Calculated properties

Within a dielectric-dependent hybrid with spin–orbit coupling, K0.5Ag0.5TaO3/BiScO3 on GdScO3(001) is found to have a valence band discontinuity ΔE_v (positive if higher in K0.5Ag0.5TaO3) of -0.480 eV, a theoretical band gap E_g of K0.5Ag0.5TaO3 of 3.583 eV and a theoretical band gap E_g of BiScO3 of 3.573 eV.
Within r2SCAN+rVV10, the tetragonal CoPt (100)/hexagonal BN (0001) interface is found to have a shortest nearest-neighbour distance across the interface of 2.50 Å and an interfacial dipole of 1.35 eV.
Within r2SCAN+rVV10 with HSE06 band edges, a pyrochlore La2Zr2O7 (110)/cubic Si (110) stack is found to have a valence band discontinuity ΔE_v (positive if higher in La2Zr2O7) of -3.10 eV and a conduction band discontinuity ΔE_c (positive if higher in La2Zr2O7) of 1.33 eV.
the rhombohedral Al2O3 (0001)/fcc Al (111) interface was studied in r2SCAN+rVV10 (remark: this method missed its lab check), where its total (electronic + ionic) dielectric constant of the film's bulk phase along the interface normal equals 11.2 and its bulk high-frequency dielectric constant of the film material along the film normal equals 3.08.
a GeS/MoS2 heterobilayer was studied in r2SCAN+rVV10 with HSE06 band edges, where its conduction band discontinuity ΔE_c (positive if higher in GeS) equals 0.978 eV.
Be4B in contact with SiGe (001) was studied in r²SCAN, where its specific interfacial energy equals 1.80 J/m².
the tetragonal Ta3B2 (111)/tetragonal MnO2 (100) interface was studied in r2SCAN+rVV10, where its shortest nearest-neighbour distance across the interface equals 1.92 Å and its interfacial dipole equals -2.72 eV.
Within r2SCAN+rVV10 with HSE06 band edges, orthorhombic V2B3 (010)/6H SiC (10-10) (remark: this method failed a lab check: a barrier's change between two metals on one substrate) is found to have an n-type Schottky barrier height of 1.53 eV and a p-type Schottky barrier height of 1.38 eV.
the bcc Ta (100)/cubic CoSi (100) interface was studied in r2SCAN+rVV10, where its work of separation (WoS) equals 4.16 J/m², its shortest nearest-neighbour distance across the interface equals 2.27 Å and its contact potential equals -0.57 eV.
an orthorhombic YAlO3 (110)/rhombohedral NaNO3 (0001) stack was studied in r2SCAN+rVV10 with HSE06 band edges, where its valence band discontinuity ΔE_v (positive if higher in YAlO3) equals 1.39 eV and its conduction band discontinuity ΔE_c (positive if higher in YAlO3) equals 3.62 eV.
Within r2SCAN+rVV10, CrB-type NbB (111) with a CoAl (110) overlayer is found to have an interfacial cleavage energy of 4.06 J/m², a W_adh (upper limit 2 × metal surface energy) of 4.06 J/m², a θ_c of 59 deg and an interface distance d_int of 1.68 Å.
crystalline Hf3ZrN4 on top of a-ZrO2, with 7 O/nm² at the interface was studied in r²SCAN (remark: a learned potential made the glass), where its Φ_m of the separated electrode equals 5.524 eV.
the rhombohedral In6WO12 (0001)/cubic Mg2Sn (111) interface was studied in r2SCAN+rVV10, where its work of separation (WoS) equals 1.00 J/m², its shortest nearest-neighbour distance across the interface equals 1.96 Å and its interfacial dipole equals 0.69 eV.
Within r2SCAN+rVV10 with HSE06 band edges, hexagonal BaAg5 (11-21)/orthorhombic AlGaN2 (100) [wurtzite (11-20)] (remark: this method failed a lab check: a barrier's change between two metals on one substrate) is found to have an n-type Schottky barrier height of 1.96 eV and a p-type Schottky barrier height of 2.43 eV.
Within r2SCAN with HSE06 band edges, Hf5Ge3 on InGaP2(001) (remark: this method failed its lab check) is found to have an n-type Schottky barrier height of 0.87 eV and a p-type Schottky barrier height of 0.87 eV.
Within HSE06 with spin–orbit coupling, InP/ZnxMg1−xSe (x = 0.4375) on a (110) InP substrate is found to have a valence band discontinuity ΔE_v (positive if higher in InP) of 0.933 eV, a theoretical band gap E_g of InP of 1.384 eV and a theoretical band gap E_g of Zn0.4375Mg0.5625Se of 2.787 eV.
Within r2SCAN+rVV10, P63mc CdS(11-20) on P213 RuGe(100) is found to have a work of separation (WoS) of 1.34 J/m², a shortest nearest-neighbour distance across the interface of 2.32 Å and an interfacial dipole of 0.47 eV.
Pm-3m BaZrO3(100) on Pnma Ca2Si(100) was studied in r2SCAN+rVV10, where its work of separation (WoS) equals 1.78 J/m², its shortest nearest-neighbour distance across the interface equals 2.36 Å and its interfacial dipole equals 0.02 eV.
NbCr2 in contact with AlGaAs2 (001) was studied in r²SCAN, where its specific interfacial energy equals 0.83 J/m².
Within r²SCAN, Ru3Cr on top of a-SiO2 (remark: a learned potential made the glass) is found to have an eWF of 4.315 eV, a Φ_m of the separated electrode of 4.422 eV and an ideal work of separation with unrelaxed surfaces of 0.992 J/m².
a cubic InSb (110)/orthorhombic LiC (101) stack was studied in r2SCAN+rVV10 with HSE06 band edges, where its valence band discontinuity ΔE_v (positive if higher in InSb) equals 1.75 eV and its conduction band discontinuity ΔE_c (positive if higher in InSb) equals -2.80 eV.
Within r²SCAN, RuSc on amorphous HfSiO4 (remark: a learned potential made the glass) is found to have a Φ_m of the separated electrode of 2.906 eV and an ideal work of separation with unrelaxed surfaces of 2.598 J/m².
orthorhombic perovskite-type LaScO3 (010) with a Sc (0001) overlayer was studied in r2SCAN+rVV10, where its interface distance d_int equals 1.19 Å.
crystalline Ru3Ta on top of a-HfSiO4, with 2 O/nm² at the interface was studied in r²SCAN (remark: a learned potential made the glass; this method failed its lab check), where its eWF equals 4.734 eV.
tetragonal FeNi (101)/orthorhombic GeS (100) was studied in r2SCAN+rVV10 with HSE06 band edges (remark: this method failed a lab check: a barrier's change between two metals on one substrate), where its n-type Schottky barrier height equals 0.60 eV and its p-type Schottky barrier height equals 1.09 eV.
Within r2SCAN+rVV10 with HSE06 band edges, fcc Al (111)/monoclinic SrBi2O4 (100) (remark: this method failed a lab check: a barrier's change between two metals on one substrate) is found to have an n-type Schottky barrier height of 0.92 eV and a p-type Schottky barrier height of 2.61 eV.
Within r²SCAN, amorphous Ge0.8Ta0.2O2.1 on 4H-SiC (remark: a learned potential made the glass) is found to have a dielectric layer mass density of 4.219 g/cc and a high-frequency dielectric constant of the insulator of 2.756.
In0.5Ga0.5As0.5Sb0.5/In0.5Al0.5P0.3125Sb0.6875 on a (001) GaSb substrate was studied in HSE06 with spin–orbit coupling, where its conduction band discontinuity ΔE_c (positive if higher in In0.5Al0.5P0.3125Sb0.6875) equals 0.716 eV, its valence band discontinuity ΔE_v (positive if higher in In0.5Ga0.5As0.5Sb0.5) equals 0.092 eV, its theoretical band gap E_g of In0.5Ga0.5As0.5Sb0.5 equals 0.335 eV and its theoretical band gap E_g of In0.5Al0.5P0.3125Sb0.6875 equals 1.143 eV.
Within r2SCAN+rVV10, the tetragonal Ni2B (110)/tetragonal GeO2 (100) interface is found to have a shortest nearest-neighbour distance across the interface of 1.92 Å and an interfacial dipole of -1.59 eV.
Within r2SCAN+rVV10, the hexagonal Zr3Al3C5 (0001)/cubic CrN (100) interface is found to have a shortest nearest-neighbour distance across the interface of 1.93 Å and an interfacial dipole of -0.76 eV.
P4/nmm SrTiN2(001) on Fm-3m CaSe(100) was studied in r2SCAN+rVV10 with HSE06 band edges, where its valence band discontinuity ΔE_v (positive if higher in SrTiN2) equals 1.43 eV and its conduction band discontinuity ΔE_c (positive if higher in SrTiN2) equals 0.50 eV.
a rhombohedral CdCN2 (01-12)/tetragonal Zr3GeO8 (001) stack was studied in r2SCAN+rVV10 with HSE06 band edges, where its valence band discontinuity ΔE_v (positive if higher in CdCN2) equals 2.13 eV and its conduction band discontinuity ΔE_c (positive if higher in CdCN2) equals 0.01 eV.